Computed values

LDA gives AgPdCs$_2$F$_6$ in Fm$\bar{3}$m, #225 a formation energy of -2.2 eV/atom.
PBEsol gives NbZrSi$_2$O$_8$ in P1, #1 (remark: doubtful: it includes the strain energy of another functional's geometry) a formation energy of -2.7 eV/atom.
PBEsol predicts that cubic Ti$_2$C has a formation energy of -0.7 eV/atom.
revTPSS gives C15 TaV2 in Fd-3m (remark: doubtful: it includes the strain energy of another functional's geometry) a formation energy of -0.1 eV/atom.
PBE predicts that Na$_3$Sb in Pmm2, #25 has a formation energy of -0.2 eV/atom. In the lab, Na3Sb (P63/mmc) shows a formation enthalpy of -197.6 kJ/mol.
PET-OMat-S (machine-learned potential) gives MnCoPdNi in Pmmm a formation energy of 0.0 eV/atom.
LDA gives WGa$_3$Sc$_3$O$_{12}$ in R3, #146 a formation energy of -3.0 eV/atom.
PET-OMat-S (machine-learned potential) gives CoPdSi$_2$ in P2$_1$/m, #11 a formation energy of -0.5 eV/atom.
PBEsol gives SnVTe$_4$ in P3m1, #156 (remark: doubtful: it includes the strain energy of another functional's geometry) a formation energy of -0.1 eV/atom.
r2SCAN gives Sn$_2$GeSiTe$_8$ in Pmmm, #47 a formation energy of 0.2 eV/atom.
r2SCAN gives V$_3$Ti$_5$Si$_8$ in Cmmm, #65 a formation energy of -0.4 eV/atom.
LDA gives Cd3Pb5O8 in Imm2 (remark: doubtful: it includes the strain energy of another functional's geometry) a formation energy of -1.1 eV/atom.
r2SCAN predicts that ZnGeN$_2$ in P2$_1$/c, #14 (remark: doubtful: it includes the strain energy of another functional's geometry) has a formation energy of -0.3 eV/atom.
PET-OMat-S (machine-learned potential) predicts that In2GaAlP2As2 in Cm has a formation energy of -0.3 eV/atom.
PET-OMat-S (machine-learned potential) predicts that Co$_3$VSi$_8$ in Cmmm, #65 (remark: doubtful: it relaxed to a cell whose proportions differ from the given one's by over 8%) has a formation energy of -0.3 eV/atom.
vdW-DF-C09 predicts that PbNbCSn in R3m, #160 (remark: doubtful: it includes the strain energy of another functional's geometry) has a formation energy of 0.3 eV/atom.
PBE gives Nb$_2$S$_5$ in Pbam, #55 a formation energy of -0.7 eV/atom.
rSCAN predicts that Sn$_8$AuPd in C222, #21 (remark: doubtful: it includes the strain energy of another functional's geometry) has a formation energy of -0.1 eV/atom.
PBE predicts that RuCu in P4/mmm has a formation energy of 0.4 eV/atom.
PBEsol gives In$_3$PAsSb in Imm2, #44 a formation energy of -0.1 eV/atom.
PET-MAD-S 1.6 (machine-learned potential) gives MoTi$_3$Si$_4$ in Pm, #6 a formation energy of -0.7 eV/atom.
PBE gives RbCd2AsS in I-4m2 a formation energy of -0.5 eV/atom.
r2SCAN gives Pb$_5$Si$_3$C$_2$ in Cm, #8 a formation energy of 0.5 eV/atom.
PBE predicts that CoPtRuMn in P4mm, #99 (remark: not the ground state) has a formation energy of 0.0 eV/atom.